ZrTi6C2N5 [No. 8], -2% [010] uniaxial strain by DFT-r2SCAN -> mean density of states in a window of roughly ±0.4 eV centred on E_F 0.327 states/eV per atom, ΔE vs. the undeformed cell 7.252 meV/atom, σ (uniaxial, tension positive) -11.97 GPa
Pb3Nb2TiO9 [P-3m1] by DFT-HSE06 -> mean density of states in a window of roughly ±0.4 eV centred on E_F 0.262 states/eV per atom
MgCdCu3Sn [No. 186], fixed MgCdCu3Ga cell by HSE12 -> mean density of states in a window of roughly ±0.4 eV centred on E_F 0.194 states/eV per atom
ordered BaMg2Zn0.5Cd0.5Au [No. 99] by AM05 (remark: doubtful) -> mean density of states in a window of roughly ±0.4 eV centred on E_F 0.582 states/eV per atom